Computed values

Calculations on a (130)-oriented BaCo5P3 surface (space group #63) with r²SCAN yield a surface formation energy of 1.36 J m-2.
With r²SCAN, we obtain for the (110) facet of iron diboride (FeB2) (space group #62) (spin-paired calculation) a surface formation energy of 2.97 J m-2.
With r²SCAN, we obtain for a (310)-oriented Ga4SbAs3 surface (space group #215) a surface formation energy of 0.77 J m-2.
With r²SCAN, we obtain for a (01-12)-oriented FeCo surface (space group #166) a surface formation energy of 2.28 J m-2.
Calculations on a (20-21)-oriented PrRhIn surface (space group #189) with r²SCAN yield a surface formation energy of 1.11 J m-2.
With r²SCAN, we obtain for a (120)-oriented wurtzite-derived Zn3MoN4 surface a surface formation energy of 1.06 J m-2.
With r²SCAN, we obtain for a (001)-oriented Cu2Au5 surface (space group #139) a surface formation energy of 0.86 J m-2.
Calculations on the (120) facet of antimony trioxide (Sb2O3) (space group #56) with r²SCAN yield a surface formation energy of 0.18 J m-2.
With r²SCAN, we obtain for a (211)-oriented La2InGe2 surface (space group #127) a surface formation energy of 0.84 J m-2.
Calculations on the (011) facet of indium oxyfluoride (InOF) (space group #70) with r²SCAN (remark: may be polar) yield a surface formation energy of 1.27 J m-2.
Calculations on the (21-31) surface of Ca2Al3Si (space group R-3m) with r²SCAN yield a surface formation energy of 0.97 J m-2.
With r²SCAN, we obtain for a (100)-oriented Fe5Ga2Si surface (space group #12) a surface formation energy of 1.55 J m-2.
With r²SCAN, we obtain for a (210)-oriented lambda-lanthanum borate surface a surface formation energy of 0.84 J m-2.
Calculations on the (110) surface of Cd7ZnTe8 (space group F-43m) with r²SCAN+rVV10 yield a surface formation energy of 0.37 J m-2.
Calculations on the (011) surface of TiO(SO4) (space group C2/c) with r²SCAN yield a surface formation energy of 0.63 J m-2.
With r²SCAN, we obtain for a (211)-oriented Mg3InN surface (space group #221) a surface formation energy of 1.08 J m-2.
With r²SCAN, we obtain for a (100)-oriented ScIrO4 surface (space group #13) a surface formation energy of 1.06 J m-2.
Calculations on the (111) surface of Cs2S3 (space group Cmc21) with r²SCAN yield a surface formation energy of 0.17 J m-2.
With r²SCAN, we obtain for a (010)-oriented La2Ru5B4 surface (space group #69) a surface formation energy of 1.49 J m-2.
With r²SCAN, we obtain for a (01-15)-oriented Ti2Co3Sn2 surface (space group #160) a surface formation energy of 1.91 J m-2.
With r²SCAN, we obtain for a (110)-oriented wurtzite-derived Mg2SbN3 surface a surface formation energy of 1.76 J m-2.
Calculations on the (310) facet of parascandolaite (potassium magnesium fluoride) with r²SCAN yield a surface formation energy of 0.80 J m-2.
With r²SCAN, we obtain for a (211)-oriented Li3Cu13 surface (space group #229) a surface formation energy of 1.48 J m-2.
With r²SCAN+rVV10, we obtain for the (121) surface of Cd5Te4Se (space group I-4) a surface formation energy of 0.50 J m-2.